First-principles data

The reaction Ru(PhEt)(Et-chd) → Ru(PhEt)* + Et-chd* (Ru(PhEt)(Et-chd) = (1-ethyl-1,4-cyclohexadiene)(ethylbenzene)ruthenium) at a full inhibitor layer of pyridine (bound by pyridine → C5H4N* + ½ H2; 4.5 per nm²), less one molecule per cell, on pristine TiN(100) (1.78 nm² surface unit cell, gas-phase pressure of 10 Pa) was studied in transition-state theory on rev-vdW-DF2//r²SCAN+rVV10 (remark: not checked against measurements; from a constrained structure, not a true saddle; with estimated vibrations), where its log10 of the reaction probability per collision (250 °C) equals -45.5.
Within transition-state theory on r²SCAN+rVV10, the reaction OH* + EtOH → OEt* + H2O (EtOH = ethanol) on Cu$_{2}$O(100) with 5.6 bridging OH/nm² (model of native copper oxide) (1.43 nm² surface unit cell, gas-phase pressure of 10 Pa) (remark: this method missed its lab check on sticking probabilities; a lower path may exist) is found to have a log10 of the net rate per site in s⁻¹, ignoring competing reactions (150 °C) of -0.2, a log10 of the net rate per site in s⁻¹, ignoring competing reactions (250 °C) of -0.2, a log10 of the net rate per site in s⁻¹, ignoring competing reactions (350 °C) of -0.2 and a log10 of the net rate per site in s⁻¹, ignoring competing reactions (450 °C) of -0.1.
An Al atom (bonded to 3 Cl, and to F of the surface) of intact adsorbed AlCl3 on a-Al$_{2}$O$_{3}$ (7.2 F/nm²) (coverage 0.90 × 10¹⁴ cm⁻²) was studied in PBEsol ΔSCF on r²SCAN+rVV10 geometries (remark: its lab check passed, but had no case like this; one small patch, and a learned potential made the glass; the surface is metastable, as it has a lower form; its calibration, in a metal, may not carry over; a bond of the surface opens), where its core-level Al 2p3/2 binding energy (from the vacuum level of the adsorbate-free surface, calibrated to one measured line) equals 81.43 eV.
Within PBEsol on rescaled r²SCAN geometries, a free-standing (100) slab, 4.04 nm thick, of Ir (space group Fm-3m, #225) ([001] transport, 21 ML slab, 300 K) (remark: not checked against measurements; a lower magnetic state may have been missed) is found to have a ballistic conductance per width (Fermi level shifted by -0.2 eV) of 88.5 G₀/nm, a ballistic conductance per width (Fermi level shifted by -0.1 eV) of 90.0 G₀/nm, a ballistic conductance per width (Fermi level shifted by +0.1 eV) of 93.5 G₀/nm and a ballistic conductance per width (Fermi level shifted by +0.2 eV) of 94.6 G₀/nm.
Within HSE06-D3(BJ)//r²SCAN+rVV10, the reaction ZrCl3* + F* + HCl(g) → ZrCl4* + HF(g) at a top Zr atom (originally bonded to 6 F) on amorphous ZrF4 (1.39 nm² cell) (remark: not checked against measurements; a state may be metastable; one site of one small amorphous model) is found to have a reaction energy of the ligand's uptake of 0.57 eV.
The reaction HBr(g) → Br(surface) + 1/2 H2(g) on initially clean Al(110) after adsorption of 2.2 Br atoms per nm² (0.90 nm² surface cell) was studied in rev-vdW-DF2//r²SCAN+rVV10 (remark: r2SCAN+rVV10 missed its lab check), where its mean reaction energy (from zero up to this coverage) equals -1.57 eV.
CH$_{3}$NH$_{2}$(ads) → CH$_{3}$NH(ads) + H(ads) on Al-terminated RuAl(100) was studied in r²SCAN+rVV10//rev-vdW-DF2 (remark: not checked against measurements; the program warned about an electronic state), where its reaction energy (each species adsorbed separately) equals -0.02 eV.
Within GGA-PBEsol, β-IrSn$_{4}$ (DFT-r2SCAN optimised crystal structure) is found to have a ballistic conductance per area (across the (001) plane) of 0.285 ×10¹⁵ S/m², a ballistic conductance per area (across the (100) plane) of 0.335 ×10¹⁵ S/m², a ballistic conductance per area (across the (110) plane) of 0.343 ×10¹⁵ S/m², a ballistic conductance per area (across the (101) plane) of 0.338 ×10¹⁵ S/m² and a ballistic conductance per area (across the (111) plane) of 0.343 ×10¹⁵ S/m².
the gas-phase dissociative electron attachment e⁻ + NEt3 → CH3CH2N(CH2)CH2CH3⁻ + CH3 (parent molecule: triethylamine) was studied in ωB97M-V//ωB97X-D3(BJ) (remark: not checked against measurements), where its thermochemical threshold energy at 0 K equals 3.57 eV.
Within B2GP-PLYP-D3(BJ)//ωB97X-D3(BJ), the gas-phase dissociation Al(NEt2) → Al + NEt2 (remark: not checked against measurements) is found to have a bond dissociation energy at 0 K of 3.71 eV.
The reaction HfCpCl3 → Hf(C5H5)Cl2* + Cl* (HfCpCl3 = trichloro(cyclopentadienyl)hafnium) on amorphous MoO$_{3}$ with an OH density of 4.1 nm⁻², as a model of native Mo oxide (1.46 nm² surface unit cell, gas-phase pressure of 10 Pa) was studied in transition-state theory on r²SCAN+rVV10 (remark: this method missed its lab check on sticking probabilities; from a constrained structure, not a true saddle; one patch of a glass that a learned potential made; with estimated vibrations), where its log10 of the prefactor of the reaction from the adsorbed state in s⁻¹ (250 °C) equals 12.4 and its log10 of the rate constant of the reaction from the adsorbed state in s⁻¹ (250 °C) equals 7.1.
an isolated Co adatom on Cl-covered Si(111) (Cl bound 1:1 to the top-layer Si atoms) was studied in rev-vdW-DF2 (remark: the same calculation in r2SCAN+rVV10 missed its lab check on barriers; the adatom is metastable, as it's lower once it enters or rearranges the surface; it may sink or react before it hops; it lies within the top layers, so is no ordinary adatom), where its hopping diffusion barrier in the easiest direction equals 0.917 eV.
A vacancy of O in β-Ga2O3 (space group C2/m) (charge +2, on the Ga site with 4 O at 1.84 to 1.87 Å and the O site with 4 Ga at 1.87 to 2.08 Å) was studied in r²SCAN, where its Bader charge of O (mean over 2 atoms 3.8 Å from the defect's centre) equals -1.30 e, its Bader charge of O (mean over 3 atoms 3.9 Å from the defect's centre) equals -1.29 e and its Bader charge of Ga (one atom 4.1 Å from the defect's centre) equals 1.90 e.
Within r²SCAN + Landauer transport, the (115)[1-10] symmetric tilt grain boundary in C11b WSi$_{2}$ (remark: this method missed its lab check on pure metals' clean boundaries; sensitive to the cell, as the crystal has few channels; may not be converged) is found to have a specific resistance of 6.95 fΩ m², a mean electron reflection probability of 51.6 % and a Landauer conductance per area of 0.07429 ×10¹⁵ S/m².
TiO$_{2}$:Sc (rutile, 2 Sc_Ti + 1 V_O in 8 f.u.) (0% biaxially strained (001) film, most stable arrangement identified, orthorhombic Imm2) was studied in DD-PBE0 on r²SCAN+rVV10 geometries (remark: not checked against measurements), where its calculated band gap equals 3.88 eV.
Within r²SCAN, Cl on C's site next to interstitial F in 4H-SiC (space group P63mc) (4H polytype, charge 0, on the C site with 4 Si at 1.88 to 1.90 Å) (remark: such values missed their lab check; the frozen core may make Si's shifts 10 to 20% too large) is found to have an initial-state Si 2p binding-energy shift from the perfect crystal (one atom 3.1 Å from the defect's centre, the higher in value of 2 sorts there) of 0.77 eV.